DFT-HSE06 gives the zinc-oxygen pair (Zn_Ga–O_P) in zinc blende gallium(III) phosphide (charge -1, spin 1/2, about Cs symmetry, nucleus: P with 4 Ga at 2.36 to 2.37 Å, 6.0 Å from the atom with the most spin, mean of 2 alike) (remark: this charge is never the stable one; the isotropic part lacks core polarization) an isotropic component of the phosphorus-31 hyperfine tensor of 67.8 MHz and an axial hyperfine parameter b of phosphorus-31 (with A∥ = a + 2b) of 5.07 MHz.
r2SCAN on HSE06 geometries gives the phosphorus-magnesium pair (P_C–Mg_Si) in 4H-silicon carbide (4H polytype, charge +2, spin 3/2, on the quasi-cubic site of C and the quasi-cubic site of Si, about C3v symmetry, nucleus: P with 3 Si at 2.17 Å and 1 Mg at 2.39 Å, part of the defect, 3.18 Å from the atom with the most spin) (remark: the isotropic part lacks core polarization) an isotropic component of the phosphorus-31 hyperfine tensor of 131 MHz and an axial hyperfine parameter b of phosphorus-31 (with A∥ = a + 2b) of 23.3 MHz.
r2SCAN on HSE06 geometries predicts that Se on P's site next to a vacancy of In in zinc-blende InP (F-43m) (charge -1, spin 1/2, about Cs symmetry, nucleus: P with 3 In at 2.55 Å, with the most spin) (remark: the isotropic part lacks core polarization) has an isotropic component of the phosphorus-31 hyperfine tensor of 373 MHz and an axial hyperfine parameter b of phosphorus-31 (with A∥ = a + 2b) of 223 MHz.